Computed values

formula & symmetry & system & functional & remark & result \\
\hline
Tl3In5Te4 & P3m1 & - & mBEEF & - & D(E) averaged from about 0.4 eV below to about 0.4 eV above E$_{F}$ 0.175 states/eV per atom \\
Ta$_{3}$NbPd$_{8}$ & Immm & - & PBEsol & doubtful: it relaxed to a cell whose proportions differ from the given one's by over 8% & D(E) averaged from about 0.4 eV below to about 0.4 eV above E$_{F}$ 0.566 states/eV per atom; isotropic shear modulus μ (Hill approximation) 49.18 GPa; Young's modulus E in the Hill approximation 137.7 GPa; highest zone-center phonon frequency of the computed cell 217.9 1/cm; mixing energy relative to TaPd$_{2}$ and NbPd$_{2}$ in the I4/mmm structure 0.041 meV atom⁻¹; Poisson's ratio (Voigt–Reuss–Hill average) 0.400 \\
LaZn$_{2}$Al$_{2}$ & I4/mmm & neutral antisite Zn on the La sublattice (Zn$_{\mathrm{La}}$), 25-atom supercell & EV93 & - & D(E) averaged from about 0.4 eV below to about 0.4 eV above E$_{F}$ 0.342 states/eV per atom \\
Ni$_{2}$Zr$_{2}$Ge$_{3}$ & P2$_{1}$/m & - & PBEsol & - & D(E) averaged from about 0.4 eV below to about 0.4 eV above E$_{F}$ 0.487 states/eV per atom \\
Ta$_{3}$B$_{4}$ & Immm & substitutional In on the Ta site (In$_{\mathrm{Ta}}$) (7-fold site), doped with 16.7% indium & PBEsol & - & D(E) averaged from about 0.4 eV below to about 0.4 eV above E$_{F}$ 0.230 states/eV per atom \\
K$_{3}$Mn$_{2}$O$_{8}$ & R-3m & neutral vacancy on the O sublattice (V$_{\mathrm{O}}$) (2-fold site), 26-atom supercell & LDA & - & D(E) averaged from about 0.4 eV below to about 0.4 eV above E$_{F}$ 0.532 states/eV per atom; degree of spin polarisation around E$_{F}$ 46.80 %; net spin magnetization integrated over the cell 3.953 Bohr magnetons; largest on-site spin moment 2.006 Bohr magnetons \\
Ca2Pt4Ga3Al & P-4m2 & neutral Pt vacancy (site 3 of 3), 30-atom cell & rev-vdW-DF2 & - & D(E) averaged from about 0.4 eV below to about 0.4 eV above E$_{F}$ 0.432 states/eV per atom \\
VRuCoGa & P4mm & - & r²SCAN & - & D(E) averaged from about 0.4 eV below to about 0.4 eV above E$_{F}$ 0.551 states/eV per atom; degree of spin polarisation around E$_{F}$ 72.95 %; largest on-site spin moment 1.153 Bohr magnetons \\
In$_{5}$AlN$_{4}$As$_{2}$ & P3m1 & - & HSE06 & - & D(E) averaged from about 0.4 eV below to about 0.4 eV above E$_{F}$ 0.114 states/eV per atom \\
Au$_{2}$CuSn$_{3}$ & P312 & neutral vacancy on the Cu sublattice (V$_{\mathrm{Cu}}$), 36-atom supercell & vdW-DF & - & D(E) averaged from about 0.4 eV below to about 0.4 eV above E$_{F}$ 0.388 states/eV per atom \\
MgScCu$_{4}$ & F-43m & neutral antisite Sc on the Mg sublattice (Sc$_{\mathrm{Mg}}$), 48-atom supercell & HSE06 & - & D(E) averaged from about 0.4 eV below to about 0.4 eV above E$_{F}$ 0.398 states/eV per atom \\
Ba$_{2}$Cu$_{4}$AsSb$_{3}$ & C222 & - & PBEsol & - & D(E) averaged from about 0.4 eV below to about 0.4 eV above E$_{F}$ 0.331 states/eV per atom \\
Nb$_{4}$V$_{2}$CN$_{5}$ & P3m1 & neutral vacancy on the C sublattice (v$_{\mathrm{C}}$), 48-atom supercell & AM05 & - & D(E) averaged from about 0.4 eV below to about 0.4 eV above E$_{F}$ 0.384 states/eV per atom \\
BaCa$_{2}$Mg$_{2}$Sn$_{2}$ & R-3m & substitutional Zn on the Mg site (Zn$_{\mathrm{Mg}}$), on 1 of 8 sublattice sites & mTASK & - & D(E) averaged from about 0.4 eV below to about 0.4 eV above E$_{F}$ 0.108 states/eV per atom \\
TaZn$_{7}$ & Fm-3m & neutral vacancy on the Zn sublattice (V$_{\mathrm{Zn}}$) (next to 2 Ta and 10 Zn), 32-atom supercell & r²SCAN+rVV10 & - & D(E) averaged from about 0.4 eV below to about 0.4 eV above E$_{F}$ 0.342 states/eV per atom \\
Hf4NbN4 & I4/m & neutral Hf-on-Nb antisite, 36-atom cell & PBEsol & - & D(E) averaged from about 0.4 eV below to about 0.4 eV above E$_{F}$ 0.340 states/eV per atom \\